DFT results

crystal	symmetry	system	functional	remark	result
alpha-quartz SiO2	P3_221	Sc dopant on a Si site (Sc_Si)	DD-RSH-CAM	not converged with the cell's size; less sure for a partly filled d or f shell; the carriers may be the host's own; a charge may not be stable; the host's gap may be too wide; this method missed its lab check	E(2+/3+) - E_VBM 1.89 eV; E_CBM - E(2+/3+) 9.04 eV
alpha-Al2O3	R-3c	Nb on Al's site, in its lowest form at each charge	r²SCAN	not checked against measurements	E(0/+) - E_VBM 3.99 eV; ∂(ε(+1/0) − E_VBM)/∂P 7 meV/GPa; pressure coefficient of the depth of the (+1/0) charge transition level below the conduction band edge 43 meV/GPa
3C-SiC	-	Sc dopant on a C site (Sc_C)	HSE06	less sure for a partly filled d or f shell; not checked against measurements	E(2+/3+) - E_VBM 0.65 eV; E_CBM - E(2+/3+) 1.57 eV; E(+/2+) - E_VBM 1.00 eV; E_CBM - E(+/2+) 1.23 eV
wurtzite BeO	P6_3mc	Co interstitial (Co_i)	G₀W₀@r2SCAN + r2SCAN relaxation energies	a lower state may be missing; less sure for a partly filled d or f shell; an unsure finite-size correction; a charge may not be stable; the host's gap may be too narrow; not converged with the cell's size; not checked against measurements	E(3-/2-) - E_VBM 9.91 eV